Simulation summary

1. InGaZnO4 in a low-density amorphous state at 4.75 g/cm³, In atom (neighbours O at 2.02, 2.05, 2.09, 2.19 and 2.28 Å; nearest metal Ga at 2.93 Å; 3.17 Å from the defect) at interstitial H (charge +1; as a hydroxyl; nearest metals Zn at 2.4 Å, In at 2.5 Å, Zn at 2.8 Å, Zn at 2.9 Å and Ga at 3.2 Å): LAK on r2SCAN geometries (remark: such values missed their lab check, which had only other elements; a learned potential made the glass; includes a lasting rearrangement of the glass) ¹¹⁵In quadrupolar coupling constant C_Q -173 MHz, EFG asymmetry parameter η 0.89